[r2SCAN meta-GGA] La4Zn4Ge2InSn (Imm2, No. 44): atomic volume = 25.0 A^3/atom
[HSE06 hybrid DFT] EuZn3In (I4mm, No. 107): atomic volume = 22.4 A^3/atom